Simulation summary

We ran r²SCAN+rVV10 on the reaction O-TaCl4* + AlMe3 → O-TaMeCl3* + AlMe2Cl (ligand swap with a co-reactant; following O-H* + TaCl5 → O-TaCl4* + HCl; the grafted Ta is bonded to one O and one OH of the surface) on low-cristobalite SiO2(101) with 4.9 single silanol groups per square nanometre (1.63 nm² cell) and found that its length of the new Ta-C bond in the product is 2.13 Å.